Calculated properties

Crystal  Case  Method  Remark  Bond length N-C [Å]  Bond length N-Ta (to the surface) [Å]  Height above the adsorbate-free surface's top heavy atom [Å]
uncovered, distorted (100) face of TaN in its cubic phase  N atom (bonded to 3 C, and to Ta of the surface) of intact adsorbed NMe3, areal coverage of 0.65 per square nanometer  r2SCAN+rVV10  the thin slab distorts; the surface is metastable, as it has a lower form  1.48  2.43  1.8